Crystal, Functional, Minimum adsorbate–surface C–Ru distance [angstrom], Minimum adsorbate–surface H–Ru distance [angstrom], Intra-adsorbate C–H bond length [angstrom], d_max(C-C) within the adsorbate [angstrom]
CH3C(CH)CH3 adsorbed on Ru(10-15), rev-vdW-DF2, 2.04, 1.96, 1.17, 1.51